Calculations on a neutral missing O atom (v_O) (3-fold site) in Ag1 Cr2 O8 Sc1 [I-4m2, tetragonal] (36-atom cell) with r²SCAN yield an average outward displacement of the defect's nearest neighbors of 0.015 Å and a maximum change in position of a host atom of 1.857 Å.
With r²SCAN, we obtain for a neutral Ag-on-Sn antisite (site 2 of 3) in La2Ag3CuSn4 [P-4m2] (30-atom cell) an average outward displacement of the defect's nearest neighbors of 0.004 Å and a maximum change in position of a host atom of 0.131 Å.